Simulation summary

Formula & Symmetry & System & Functional & Result \\
\hline
TiCoPtAl & R3m & neutral Pt$_{\mathrm{Co}}$ defect, 32-atom cell & PBEsol+DMFT & maximum dynamically screened moment of a d shell in the paramagnetic state 1.165 Bohr magnetons; largest instantaneous d-electron local moment 1.632 Bohr magnetons \\
Mg$_2$MoInO$_6$ & R3 & Ca$_{\mathrm{Mg}}$ defect (site 1 of 2), 1 in 8 & PBEsol+DMFT & maximum dynamically screened moment of a d shell in the paramagnetic state 0.844 Bohr magnetons; largest instantaneous d-electron local moment 1.626 Bohr magnetons \\
orthorhombic ferrous disulfide & - & - & PBEsol+DMFT & maximum dynamically screened moment of a d shell in the paramagnetic state 0.032 Bohr magnetons; largest instantaneous d-electron local moment 1.420 Bohr magnetons \\
Zr$_3$Mn$_2$Zn & P4/mmm & - & PBEsol+DMFT & maximum dynamically screened moment of a d shell in the paramagnetic state 0.495 Bohr magnetons; largest instantaneous d-electron local moment 1.922 Bohr magnetons; mass enhancement m*/m 1.350 \\